Calculated properties

| Formula | Case | Theory | Shortest O-Rh bond length between adsorbate and surface [Å] |
|---|---|---|---|
| adsorbed O2 on bare Rh(111) | coverage 1.01 per nm², intact | rev-vdW-DF2 | 1.97 |